| crystal | symmetry | functional | result |
|---|---|---|---|
| Br1 Pd1 Te1 | P4_2/mmc | r2SCAN+rVV10 | width of the clear window above the lowest plasmon 0.00 eV; width of the hyperbolic range of photon energy 1.27 eV; chroma C* 7; lightness L* 78; redness a* 1; yellowness b* 7 |
| Al1 Li2 Zn1 | F-43m | r2SCAN+rVV10 | width of the clear window above the lowest plasmon 0.20 eV; width of the hyperbolic range of photon energy 0.00 eV; chroma C* 46; lightness L* 57; redness a* 35; yellowness b* -29 |
| Br2 F1 Pd1 | Immm | r2SCAN+rVV10 | width of the clear window above the lowest plasmon 3.63 eV; width of the hyperbolic range of photon energy 0.89 eV; least plasma energy over polarisations 1.96 eV; plasmonic quality −ε1/ε2 at 1550 nm 2.19; reflectance at 1550 nm 45 % |
| F5 Hg3 O1 Ta1 | Cm | r2SCAN | width of the clear window above the lowest plasmon 0.01 eV; width of the hyperbolic range of photon energy 0.51 eV; chroma C* 10; lightness L* 61; redness a* -3; yellowness b* -10 |